Computed values

compound; system; method; remark; closest approach of the projectile to any F atom [Å]; closest approach of the projectile to any O atom [Å]; closest approach of the projectile to any Si atom [Å]
F-bearing amorphous SiO2, rearranged; one impact of a neutral 25 eV Ar atom, incident along the normal, aimed at a point 0.1 Å from the highest atom, which is F, on a line that passes 0.10 Å from F 0.8 Å above the top and 1.02 Å from Si 0.4 Å below the top, slab at 0 K; r2SCAN molecular dynamics; "one trajectory, not a mean; a learned potential made the glass"; 1.54; 2.68; 2.68